Computed values

At the r2SCAN+rVV10 level, W(CO)6 adsorbed on bare Ni(111) (coverage 1.20 per nm², intact) (remark: at best metastable, as a reacted form is lower in r2SCAN+rVV10) shows a net charge of the adsorbed species by Bader partitioning of -0.99 e, an adsorption-induced work function change of 0.21 eV and an unsigned net spin moment of the adsorbate by Hirshfeld population analysis of 0.11 Bohr magnetons.